First-principles data

At the r2SCAN level, an In atom (bonded to 6 O; to 5 O without the defect; 2.88 Å from the defect) at interstitial H (charge -1; as a hydroxyl; nearest metals Zn at 2.2 Å, Zn at 2.4 Å, In at 2.5 Å, Zn at 2.7 Å and In at 2.7 Å) in amorphous oxide with a metal composition of In:Ga:Zn = 5:1:6 (remark: not checked against measurements; a learned potential made the glass; it may ionize in a larger cell; metals trap two of the electrons, and in HSE06 such forms are almost never as stable as charge +1; without the cell's charged background, about 0.2 eV higher per unit of positive charge; with the core hole its sign may differ) shows an initial-state In 1s core-level binding energy shift relative to the In average in the defect-free film of -0.04 eV and an In 1s binding energy shift without final-state effects, relative to the same atom in the absence of the defect of 0.12 eV.
According to G0W0@ωB97X-D3(BJ)//ωB97X-D3(BJ), gaseous Sn(SMe)4 (name: tetrakis(methanethiolato)tin) (remark: not checked against measurements) has a negative of the energy of occupied level 14 relative to vacuum, counted from the highest, degenerate levels grouped of 24.4 eV.
According to PBEsol, diffusion of the pair of substitutional Mg and a vacancy on Al sites in bulk Al3Sc (remark: the same calculation in r2SCAN missed its lab check) has a migration energy (E$_{m}$) of 1.02 eV.
According to r2SCAN with half a core hole, an O atom (neighbours Ga at 1.85 Å (which has 4 O), Zn at 1.97 Å (3 O), Zn at 2.06 Å (3 O), Zn at 2.09 Å (5 O); 2.75 Å from the defect) at an O vacancy (charge 0; the missing O was bonded to 1 Ga and 2 Zn; nearest metals Ga at 1.5 Å, Zn at 1.6 Å, Zn at 2.0 Å, Ga at 3.1 Å and Zn at 3.6 Å) in a-GaZnO (Ga:Zn = 1:2) (convolved with a 1 eV broadening function, energies calibrated on the observed peak of ZnO) (remark: such values missed their lab check; a learned potential made the glass) has a rising-edge energy at 0.25 Mb in the O K-edge absorption spectrum of 531.70 eV, a centroid energy of the O K-edge absorption spectrum between 528 and 548 eV of 539.01 eV, an E$_{peak}$ (O K-edge XAS, peak 1 of 2) of 537.2 eV and an O K-edge photoabsorption peak location (no. 2 of 2) of 542.2 eV.
According to binary-encounter-Bethe (BEB) theory on G0W0 levels//ωB97X-D3(BJ), gaseous RhF2Cl (name: chlorodifluororhodium) (remark: not checked against measurements) has a maximum total electron ionization cross section σ$_{max}$ of 10.7 Å² and an electron kinetic energy at the ionisation cross-section peak (E$_{peak}$) of 92 eV.
According to r2SCAN ΔSCF on r2SCAN+rVV10 geometries, an O atom (in C4H10AlO; bonded to C and Al, and to Zr of the surface) of the adsorbed product of the step O-H* + AlMe2(OiPr) → O-AlMe(OiPr)* + CH4 on hydroxylated (001) surface of monoclinic ZrO$_{2}$ with 7.5 bridging OH groups per nm² (θ = 0.93 nm⁻²) (remark: not checked against measurements; the product may have lower forms) has a ΔE$_{B}$(O 1s) relative to gas-phase Al(CH3)2(OiPr) (O bonded to C and Al) of -0.77 eV, an initial-state part of the O 1s shift (relative to O bonded to C and Al in gaseous AlMe2(OiPr)) of 0.69 eV and a final-state (screening) part of the O 1s shift (relative to O bonded to C and Al in gaseous AlMe2(OiPr)) of -1.46 eV.
At the r2SCAN on HSE06 geometries level, an Al–Al defect pair (AlHf–AlHf) in hafnia (HfO$_{2}$) in Pca2$_{1}$ (charge -1, spin 1/2, about C1 symmetry, nucleus: Al with 5 O at 1.87 to 2.18 Å, part of the defect, 2.73 Å from the atom with the most spin) (remark: this charge is never the stable one; the electron may be partly the host's own; the isotropic part lacks core polarization) shows an isotropic component of the aluminum-27 hyperfine interaction of -4.74 MHz and a ²⁷Al dipolar hyperfine coupling b (A$_{∥}$ = a$_{iso}$ + 2b) of 0.53 MHz.
At the r2SCAN level, vacant O site near the boundary between non-crystalline HfO$_{2}$ and non-crystalline Al$_{2}$O$_{3}$ (at a depth of 4.1 Å in amorphous Al$_{2}$O$_{3}$ from interface 1, 3-fold coordinated by Al, E$_{F}$ = E$_{VBM}$ of a-HfO$_{2}$, relative to molecular O$_{2}$) (remark: one site in one model; not checked against measurements) shows a formation energy for a defect charge of 0 of 6.96 eV.
According to LDA, wurtzite AlN with Mg on 6.25% of the cation sites and W on 2.08% of the cation sites (stress-free, one quasi-random Al44Mg3WN48 cell, uniform polarization reversal through the layered hexagonal structure) (remark: not checked against measurements) has a ΔE$_{sw}$ (switching barrier) of 147.0 meV per formula unit, an end-point energy difference of the switching path (final minus initial) at fixed dopant arrangement of -5.1 meV per formula unit and a P$_{sp}$ (half the switching charge along c) of 132.6 μC cm⁻².
At the G0W0@ωB97X-D3(BJ)//ωB97X-D3(BJ) level, gaseous CHClBr (name: bromochloromethyl radical) (remark: not checked against measurements) shows a negative of the energy of occupied level 7 relative to vacuum, counted from the highest, degenerate levels grouped of 15.2 eV, a negative of the energy of occupied level 8 relative to vacuum, counted from the highest, degenerate levels grouped of 16.3 eV, a negative of the energy of occupied level 9 relative to vacuum, counted from the highest, degenerate levels grouped of 20.2 eV, a negative of the energy of occupied level 10 relative to vacuum, counted from the highest, degenerate levels grouped of 21.0 eV, a negative of the energy of occupied level 11 relative to vacuum, counted from the highest, degenerate levels grouped of 25.3 eV and a negative of the energy of occupied level 12 relative to vacuum, counted from the highest, degenerate levels grouped of 27.7 eV.
According to RPBE-D3//r2SCAN+rVV10, Si(OEt)4 adsorbed on hydroxylated β-Ga2O3(010), with 5.8 terminal OH and 5.8 bridging OH per nm² (undissociated, 0.73 molecules/nm²) (remark: not checked against measurements) has an adsorption energy (negative if bound) of -0.96 eV.
According to HISS, near-interface Zn_Hf in an a-HfO$_{2}$/a-InGaZnO$_{4}$ stack (2.6 Å from interface 2 in a-HfO$_{2}$, coordinated by 6 O) (remark: one site in one model; includes a wider rearrangement of the stack; the same calculation in HSE06 missed its lab check) has an effective U for charge state -1 of -0.66 eV.
At the ωB97M-V/C-PCM//B3LYP-D4 level, the aqueous cleavage of the Zn-Se bond of Zn(OH)(H2O)2-SeH (a cluster model of ZnSe) by water (3 further explicit waters, in pure water, hydrolysis) (remark: this method missed its lab check; includes the metal's uptake of water; the metal may hold too few waters) shows a Gibbs energy change ΔG for forming the prereaction complex from the separated reactants at 25 °C of -22.8 kJ mol⁻¹, a Gibbs energy of the activated complex for zinc–selenium bond rupture minus that of the isolated reactants at 25 °C of 37.6 kJ mol⁻¹ and a ΔG(separated reactants → product complex) at 25 °C of 34.4 kJ mol⁻¹.
According to rev-vdW-DF2, the transition state for diffusion of Cl into the Si-terminated tetragonal WSi2(112) surface (1.2 Cl atoms/nm², between its most stable site on the surface and that 2.15 to 4.3 Å deep) (remark: the saddle leads to a state with a displaced host atom) has a z(Cl) − z(top atoms of clean surface) of -3.86 angstrom, a r(Cl–nearest Si) of 2.26 angstrom, a r(Cl–nearest W) of 2.35 angstrom and a Bader net atomic charge Q(Cl) of -1.01 e.
According to HSE06 on r2SCAN+rVV10 geometries, a free-standing (0001) film of hexagonal La$_{2}$O$_{3}$, space group P-3m1, 4 cation layers thick (planes indexed in a 3.9 × 3.9 × 6.1 Å lattice, (2×2) surface mesh, loading of 1 H$_{2}$O/53 Å² on each face) (remark: the same calculation in r2SCAN+rVV10 missed its lab check; it may have no barrier to the lower form; only metastable) has a surface energy σ (mean of both faces, relative to the crystal and free H2O at 0 K) of 0.47 J/m^2 and an energy of adsorption on the initially bare film, per H$_{2}$O (negative when energetically favoured) of -0.833 eV.
According to transition-state theory with Eckart tunneling on CCSD(T)//ωB97X-D3(BJ), the ligand redistribution PtH(CH$_{3}$)(CO)$_{2}$(g) + BH$_{3}$(g) → PtH$_{2}$(CO)$_{2}$(g) + BH$_{2}$CH$_{3}$(g) (remark: not checked against measurements; overstated, as the saddle lies below the reactants; its basis overbinds saddles with such heavy atoms, so the barrier is probably too low) has a base-10 logarithm of the limiting high-pressure rate constant k$_{∞}$ in cm³ molecule⁻¹ s⁻¹ at 100 °C of -14.4, a base-10 logarithm of the limiting high-pressure rate constant k$_{∞}$ in cm³ molecule⁻¹ s⁻¹ at 200 °C of -14.2, a base-10 logarithm of the limiting high-pressure rate constant k$_{∞}$ in cm³ molecule⁻¹ s⁻¹ at 300 °C of -14.0 and a base-10 logarithm of the limiting high-pressure rate constant k$_{∞}$ in cm³ molecule⁻¹ s⁻¹ at 400 °C of -13.9.
According to HSE06 on r2SCAN geometries, CdTe (space group F-43m) doped with 9.0×10²⁰ cm⁻³ As occupying 6.25% of the Te sublattice (periodic doping, neutral charge state, lattice vectors held at pristine r2SCAN+rVV10 values, SOC off) (remark: not checked against measurements) has a ratio of free-hole concentration to dopant concentration of 1 and a calculated E$_{C}$ − E$_{V}$ of the undoped host of 1.541 eV.
According to DD-r2SCAN, a Ni–Bi defect pair (Ni$_{i}$–Bi$_{Si}$) in silicon (Si) (M$_{tot}$ = 0 μ_B at q = +1, M$_{tot}$ = 1 μ_B at q = 0) (remark: the pair isn't bound at some charges) has a total mass-weighted distortion ΔQ (+1/0) of 0.57 amu^½ Å and a peak atomic displacement for the +1/0 charge-state pair of 0.05 angstrom.
At the harmonic transition-state theory on optB88-vdW//rev-vdW-DF2 level, CCHCHCHCHC* → CCHCHCHCC* + H* on Pt(111) (remark: the same calculation in rev-vdW-DF2 missed its lab check on barriers) shows a log10 k$_{f}$(200 °C) in s⁻¹ of 0.4, a log10 k$_{f}$(300 °C) in s⁻¹ of 2.6, a log10 k$_{f}$(400 °C) in s⁻¹ of 4.2 and a log10 of the backward rate constant in site⁻¹ s⁻¹ at 300 °C and unit coverages of 5.6.
According to r2SCAN+rVV10, Si-Ce co-doped m-HfO$_{2}$ (P21/c), 3.12 cat% Si and 3.12 cat% Ce (fully relaxed Hf$_{30}$SiCeO$_{64}$ supercell, one special quasi-random structure) (remark: not checked against measurements) has a total energy difference with respect to the polar Pca2_1 polymorph of -35.8 meV per formula unit.
According to r2SCAN, an O atom (of a hydroxyl; neighbours Zn at 1.96 Å (which has 5 O), Ga at 2.07 Å (4 O), Zn at 2.09 Å (4 O); H at 0.995 Å; 1.0 Å from the defect) at interstitial H (charge -1; as a hydroxyl; nearest metals Zn at 2.4 Å, In at 2.6 Å, Ga at 2.6 Å, Ga at 2.6 Å and Zn at 2.7 Å) in amorphous oxide with a metal composition of In:Ga:Zn = 1:3:6 (remark: such values missed their lab check; a learned potential made the glass; metals trap two of the electrons, and in HSE06 such forms are almost never as stable as charge +1) has a ¹⁷O quadrupole coupling C_Q (eQV_zz/h) of -3.55 MHz and a η$_{Q}$ of 0.21.
At the rev-vdW-DF2 level, the reaction MoO2(acac)2* → MoO(acac)2* + O* on Mo(321) precovered with 5.4 CH3 per nm² (1.67 nm² cell, acac: acetylacetonate) (remark: this method missed its lab check on clean surfaces' barriers; the layer rearranges into a higher form than its reference, and a lower one may exist; the barrier may be far too high, as the path may not begin at the reactant's lowest pose; the search may have missed a lower arrangement of the layer) shows an intrinsic activation energy of the surface step, from the adsorbed reactant of 1.57 eV.
According to r2SCAN+rVV10, the reaction SiH2Cl2(g) + H* → SiH2Cl* + HCl(g) (exchange with a surface group; the molecule's Si atom gives one of its own H atoms to the leaving group, and takes the surface's) at a surface Al atom on AlN (0001) surface, H-covered (three-quarter H coverage of the outermost atoms, 1.00 nm² cell) (remark: other bonds change too) has a ZPE(separated products) − ZPE(separated reactants) of -0.04 eV.
At the r2SCAN level, N hopping between interstitial positions in tantalum disilicide (TaSi$_{2}$) in P6$_{2}$22 (highest saddle point along the three-dimensional migration path, N adjacent to 3 Si and 1 Ta) (remark: rough, from a coarse k-mesh) shows an Ω$_{rel}$ of 10.6 Å3.
According to DD-r2SCAN, vanadium (V, which isn't a vacancy) on Y's site in cubic Y2O3 in Ia-3 (on the Y site with 6 O neighbours at a mean 2.28 Å, net spin 0 μB at charge +2 and 1 μB at charge +1) (remark: the host also self-traps holes; such barriers missed their lab check, and real ones can be far lower) has a classical hole capture barrier at charge +1 from the configuration coordinate diagram of 0.28 eV and a Marcus hole-capture barrier, q = +1 of 0.14 eV.
According to ωB97M-V/SMD//B3LYP-D4, the intermediate for breaking the Al-O bond of Al(OH)F(H$_{2}$O)-OAl(OH)$_{2}$(H$_{2}$O) by HF with H$_{3}$O⁺ in water, with Al(OH)F(H$_{2}$O)-OAl(OH)$_{2}$(H$_{2}$O) as a cluster model of Al$_{2}$O$_{3}$ (3 further explicit waters, etchant at 1 mol/L, its parts already together, a path on which the metal first binds the new group; at this point: with the bond whole and a new group other than water on the metal) has a Wiberg bond order between the central Al and the leaving O of 0.39.
At the r2SCAN level, Al diffusion along the Σ7 (321)[-111] symmetric tilt grain boundary in fcc Cu (remark: this method missed its lab check) shows a ΔE for moving the solute from its most stable bulk Cu site to the segregation site (negative = downhill) of -0.13 eV.
According to r2SCAN, vanadium nitride (VN) in Fm$\bar{3}$m (under [111] uniaxial tensile stress) (remark: not checked against measurements; in r2SCAN the structure is unstable, or nearly so, even before it's strained; another distortion may set in much earlier; earlier instabilities weren't tested) has a critical engineering strain ε$_{c}$ at peak tensile stress of 50 %.
At the r2SCAN level, a Ga atom (bonded to 5 O; 2.36 Å from the defect) at interstitial H (charge -1; as a hydroxyl; nearest metals Ga at 2.4 Å, In at 2.8 Å, Ga at 2.9 Å, Ga at 3.1 Å and Ga at 3.4 Å) in a-InGaO (In:Ga = 1:2) (remark: not checked against measurements; a learned potential made the glass; metals trap two of the electrons, and in HSE06 such forms are almost never as stable as charge +1; without the cell's charged background, about 0.2 eV higher per unit of positive charge; with the core hole its sign may differ) shows an initial-state Ga 1s core-level binding energy shift relative to the Ga average in the defect-free film of 0.10 eV and a Ga 1s binding energy shift without final-state effects, relative to the same atom in the absence of the defect of 0.07 eV.
According to PBEsol on HSE06 geometries, a Ru dopant on a Ga site (RuGa) in gallium nitride (GaN) (charge 0, spin 1/2, about Cs symmetry, nucleus: Ga with 4 N at 1.94 to 1.95 Å, 3.24 Å from the atom with the most spin, mean of 2 alike) has a ⁶⁹Ga quadrupolar coupling constant C$_{Q}$ of -2.67 MHz and an atomic spin population (Voronoi partitioning) of 0.012 electrons.
According to RPBE//r2SCAN+rVV10, the reaction Zr* + 4 F* + 2 THF(g) → Zr vacancy + ZrF4(THF)2(g) at a top Zr atom (originally bonded to 6 F; already out on the surface, 6.4 Å from its lattice site) on ZrO$_{2}$($\bar{1}$11) (monoclinic, fluorinated surface, 18.0 F/nm²) (1.33 nm² supercell with the surface rebuilt) (remark: not checked against measurements; the last uptake includes an O atom's return to its site; the surface has many rebuilt forms, and lower ones may exist; the surface is metastable, as it has a lower form) has an overall reaction energy, normalized per atom removed of 0.14 eV.
According to r2SCAN+rVV10, a Cl atom (bonded to 2 Zn of the surface) of reacted BCl3 (split into BCl2 (on O and Zn) and Cl (on Zn)) on bare (10$\bar{1}$0) facet of hexagonal wurtzite ZnO (θ = 0.75 nm⁻²) (remark: other products may be lower) has a distance from Cl to the nearest surface Zn atom of 2.30 angstrom, a longest Cl–Zn bond length to the surface of 2.40 angstrom and a Δz above the uppermost heavy atom of the adsorbate-free surface of 1.8 angstrom.